First-principles data

## Ga4As3Bi [P-43m, No. 215]
r2SCAN results
energy of formation: -0.29 eV per atom

## MoP [I41md, No. 109]
PET-MAD-S 1.6 (machine-learned potential) results
energy of formation: -0.66 eV per atom

## W2AlGaSe8 [Cm]
r2SCAN results
energy of formation: -0.45 eV per atom

## Fe4Pt4Ni [I4/mmm]
OFR2 results
remark: doubtful: it includes the strain energy of another functional's geometry
energy of formation: -0.13 eV per atom

## Hf8InGaAl2N4 [Imm2]
GAM results
remark: doubtful: it includes the strain energy of another functional's geometry
energy of formation: -0.71 eV per atom

## NiAl2Ru2 [P4/m]
LDA results
remark: doubtful: it includes the strain energy of another functional's geometry
energy of formation: -0.46 eV per atom

## HfTiNbMn3 [I4/mmm, No. 139]
PET-OMat-S (machine-learned potential) results
energy of formation: -0.19 eV per atom

## Ta4VGe3 [I4/mcm, No. 140]
PBEsol results
energy of formation: -0.44 eV per atom

## Bi2Al4O9 [Pbam, No. 55]
LDA results
remark: doubtful: it includes the strain energy of another functional's geometry
energy of formation: -2.76 eV per atom

## YHBrI [P-3m1], sheet, 1 layer
MS0 results
remark: doubtful: it includes the strain energy of another functional's geometry
energy of formation: -1.56 eV per atom

## YGaI4 [C2/m, No. 12], free-standing 2D crystal, 1 layer
rVV10 results
energy of formation: -1.33 eV per atom

## SrPd2P4 [I4/mmm]
r2SCAN results
energy of formation: -0.71 eV per atom

## NiAs-type PdTe
LDA results
remark: doubtful: it includes the strain energy of another functional's geometry
energy of formation: -0.36 eV per atom
observed: formation enthalpy = -39 kJ/mol, or -0.2 eV/atom (298 K)

## roterbärite (CuPdBiSe3)
PBEsol results
energy of formation: -0.31 eV per atom

## Co5Al3Ga3 [Imm2, No. 44]
PBEsol results
energy of formation: -0.46 eV per atom

## CoNi2CuPt [C2, No. 5]
PBEsol results
energy of formation: -0.02 eV per atom

## TaNiGa [I4mm, No. 107]
PBEsol results
energy of formation: -0.33 eV per atom

## Ni8BC3 [P422]
r2SCAN results
energy of formation: 0.29 eV per atom

## HfCoSi [I4/mmm, No. 139]
LDA results
remark: doubtful: it includes the strain energy of another functional's geometry
energy of formation: -0.87 eV per atom

## MgCu2SiTe4 [Pmn21, No. 31]
HSE06 results
energy of formation: -0.41 eV per atom

## Zr6RuTe2 [P-62m, No. 189]
LDA results
energy of formation: -0.64 eV per atom

## BaCaCoNaN [Imma]
PBEsol results
energy of formation: -0.19 eV per atom

## Zn2CdHg2Se2Te3 [P1, No. 1]
r2SCAN results
energy of formation: -0.45 eV per atom

## Al3InO6 [C2/m]
r2SCAN results
energy of formation: -2.76 eV per atom

## SnGeSSe3 [Cm, No. 8]
PBEsol+D3(BJ) results
remark: doubtful: it includes the strain energy of another functional's geometry
energy of formation: -0.28 eV per atom

## AgZn2Ga [R3m, No. 160]
r²SCAN+D4 results
energy of formation: 0.03 eV per atom

## HfSTe [P3m1], sheet, 1 layer
HSE06+D3(BJ) results
remark: doubtful: it includes the strain energy of another functional's geometry
energy of formation: -1.25 eV per atom

## Ti4Nb4Rh [I4/mmm]
r2SCAN results
energy of formation: -0.19 eV per atom

## CdZnSi2As4 [I-4, No. 82]
LDA results
energy of formation: -0.12 eV per atom

## AgSbS2 [Pnma, No. 62]
HSE06 results
energy of formation: -0.22 eV per atom
observed: AgSbS2 (phase not stated): formation enthalpy = -103 kJ/mol (298 K, EMF)

## TiRhCoZn [F-43m]
PET-OMat-S (machine-learned potential) results
energy of formation: -0.54 eV per atom

## Zr4Ti2NbN7 [R-3m, No. 166]
r²SCAN+SOC results
energy of formation: -1.79 eV per atom